First-principles data

Q: What does HSE06 hybrid DFT give for an O vacancy near the interface of amorphous HfO2 on amorphous InGaZn4O7 (2.0 Å into the amorphous InGaZn4O7 from interface 2, at a site bonded to 1 Ga + 1 In + 2 Zn) (remark: one site in one model; a metastable level; the glass itself may hold the carrier; includes a wider rearrangement of the stack; not converged with the cell's size; this method missed its lab check)?
A: The (+1/0) charge transition level above the VBM of amorphous InGaZn$_{4}$O$_{7}$ is 1.93 eV, the E$_{c}$ − E(+1/0), amorphous InGaZn$_{4}$O$_{7}$ is 0.54 eV, the (+1/0) charge transition level above the VBM of amorphous HfO$_{2}$ is 1.95 eV and the E$_{c}$ − E(+1/0), amorphous HfO$_{2}$ is 3.60 eV.

Task: estimate the r2SCAN meta-GGA result for an O vacancy plus added NH near the interface between amorphous Al$_{2}$O$_{3}$ and the amorphous InGaZn$_{4}$O$_{7}$ beneath it (distance from interface 1 into the amorphous Al$_{2}$O$_{3}$: 0.2 Å) (remark: one site in one model; a metastable level in HSE06; the glass itself may hold the carrier; the passivant doesn't stay bonded at the defect; the same calculation in HSE06 missed its lab check).
Answer: (+1/0) charge transition level above the VBM of amorphous InGaZn$_{4}$O$_{7}$ 0.19 eV